DFT results

Calculations on the Ge_Ga defect in chalcopyrite copper gallium selenide (1/8 substitution) with DFT (PBEsol) yield a substitutional energy of 1.4 eV.
With rVV10, we obtain for the O_Cl defect in manganese dichloride (No. 12) (1/24 substitution) a substitutional energy of -0.1 eV.